First-principles data

With LAK ΔSCF on r2SCAN geometries, we obtain for a Zn atom (neighbours O at 1.98, 2.02, 2.04, 2.06 and 2.25 Å; nearest metal Ga at 2.95 Å) in amorphous InGaZnO4 quenched at 3 K/ps (pristine, quenched model 7) (remark: not checked against measurements; a learned potential made the glass) a core-level Zn 2p binding-energy shift (relative to its element's mean in the defect-free film) of 0.01 eV.